A neutral Ge vacancy (site 1 of 2) in La5Ge2Te (Fmmm) (32-atom cell, from the pure elements) was studied in MACE-MPA-0 (machine-learned potential), where its energy of formation equals 2.36 eV. monoclinic SbSc<sub>5</sub>Se<sub>5</sub> (C2/m) was studied in HSE06 (remark: doubtful: it includes the strain energy of another functional's geometry), where its formation energy per atom equals -1.74 eV per atom. trigonal F<sub>2</sub>K<sub>3</sub>NaO<sub>6</sub>P<sub>2</sub> (P-3m1) was studied in r2SCANh, where its theoretical largest spacing between adjacent energy levels near the Fermi level equals 6.317 eV and its theoretical HOMO-LUMO energy gap ΔE<sub>HL</sub> equals 6.317 eV. monoclinic intermetallic Sc<sub>2</sub>Cu<sub>2</sub>Zn<sub>3</sub> (C2/m) was studied in LDA (remark: doubtful: it includes the strain energy of another functional's geometry), where its formation energy per atom equals -0.29 eV per atom. Within PET-OMAD-S (machine-learned potential), tetragonal CdCuP<sub>4</sub>Si<sub>2</sub> (I-4) is found to have a cell volume per atom of 19.1 A^3/atom. Within r2SCAN, the Zn<sub>Mn</sub> defect in cubic intermetallic MnCo<sub>2</sub>Sn (Fm-3m) (1 of 8 replaced) is found to have a density of states within about 0.4 eV of the Fermi energy of 0.553 states/eV per atom, a spin polarization P close to the Fermi level of -10.84 %, a net μ<sub>spin</sub> per cell of 39 Bohr magnetons and a largest atomic spin magnetic moment of 3.514 Bohr magnetons. Within HSE06, monoclinic AuSbTe(110) surface (C2/c) (4.2-Å-thick slab) is found to have a mean distance to the closest neighbouring atom of 2.695 angstrom, a geometric slab thickness excluding atomic radii of 3.094 angstrom and a shortest interatomic distance of 2.676 angstrom. Within LDA, a neutral Ga vacancy (site 1 of 4) in La2NiGa10 (I4/mmm) (26-atom cell, from the pure elements) (remark: doubtful: it includes the strain energy of another functional's geometry) is found to have an energy of formation of 0.73 eV. Ru at the Fe position (RuFe) in Fe2PtNiN (P4/mmm, #123) (1 of 12 replaced) was studied in HSE06, where its net μ<sub>spin</sub> per cell equals 38.15 Bohr magnetons and its largest atomic spin magnetic moment equals 3.322 Bohr magnetons. Within PBEsol, monoclinic Co<sub>2</sub>Cu<sub>2</sub>Se<sub>8</sub>SnTi (C2/m) is found to have a cell volume per atom of 19.5 A^3/atom. Within SG4, the (100) surface plane of orthorhombic yttrium cobalt germanide (YCoGe<sub>2</sub>) (Cmcm) (8.2-Å-thick slab) is found to have an electron work function of 3.70 eV. The neutral V<sub>Zn</sub> defect in rhombohedral Ge<sub>2</sub>O<sub>6</sub>SnZn (R3) (40-atom simulation cell) was studied in r2SCAN+D3(BJ)-ATM, where its density of states within about 0.4 eV of the Fermi energy equals 0.091 states/eV per atom. The (100) surface of AgSn4Se5 (I4/m) (9.2 Å film) was studied in LDA, where its density of states within about 0.2 eV of the Fermi energy equals 0.334 states/eV per atom. Within rVV10, the Hf<sub>Zr</sub> defect in trigonal yttrium zirconium silicide (Y<sub>4</sub>ZrSi<sub>3</sub>) (P-31m) (1 of 4 replaced) is found to have a density of states within about 0.4 eV of the Fermi energy of 0.771 states/eV per atom. Within PBEsol, the neutral V<sub>Sc</sub> defect in orthorhombic NNiOSc (Pmmm) (32-atom simulation cell) is found to have a density of states within about 0.4 eV of the Fermi energy of 0.468 states/eV per atom, a net μ<sub>spin</sub> per cell of 0.000 Bohr magnetons and a largest atomic spin magnetic moment of 1.065 Bohr magnetons. tetragonal Br<sub>2</sub>Cl<sub>2</sub>Cs<sub>2</sub>Mg (I4/mmm) was studied in HSE06, where its ρ equals 3.607 g/cc, its mean distance to the closest neighbouring atom equals 2.898 angstrom, its lattice parameter a equals 5.191 angstrom, its unit cell dimension c equals 17.80 angstrom, its nearest-neighbor distance averaged over Cl atoms equals 2.595 angstrom and its nearest-neighbor distance averaged over Br atoms equals 2.664 angstrom. hexagonal hafnium gallium tin nitride (Hf<sub>4</sub>GaSnN<sub>2</sub>) (P-6m2) was studied in r2SCAN, where its density of states within about 0.2 eV of the Fermi energy equals 0.373 states/eV per atom. Within optB88-vdW, the (11-20) surface plane of trigonal barium thallium arsenide (BaTlAs) (P3m1) (9.2-Å-thick slab) (remark: doubtful: it includes the strain energy of another functional's geometry) is found to have a surface formation energy of 0.55 J/m². Nb3Pd2 (I4/mmm) was studied in r2SCAN, where its cell volume per atom equals 16.5 A^3/atom. Within PBEsol, the neutral V<sub>Ba</sub> defect in rhombohedral BaClNSr (R3m) (28-atom simulation cell) is found to have a net μ<sub>spin</sub> per cell of 2 Bohr magnetons and a largest atomic spin magnetic moment of 0.470 Bohr magnetons. Vanadium incorporated on the hafnium sublattice in cubic lanthanum hafnium oxide (La<sub>2</sub>Hf<sub>3</sub>O<sub>9</sub>) (I23) (1 of 6 replaced) was studied in HSE06, where its theoretical HOMO-LUMO energy gap ΔE<sub>HL</sub> equals 2.845 eV, its net μ<sub>spin</sub> per cell equals 1 Bohr magnetons and its largest atomic spin magnetic moment equals 0.965 Bohr magnetons. Within PBEsol, the (110) surface of Hf4ZrCo5 (P4/mmm) (6.6 Å film) is found to have an electron work function of 4.08 eV. Within PBEsol, monoclinic CsSe<sub>2</sub>TeTl(001) surface (C2/m) (9.0-Å-thick slab) (remark: doubtful) is found to have an electron work function of 3.61 eV. Mo substituting for Nb in CrNbCN (R3m) (1 in 7) was studied in BEEF-vdW (remark: doubtful: it includes the strain energy of another functional's geometry), where its substitutional energy equals 1.43 eV.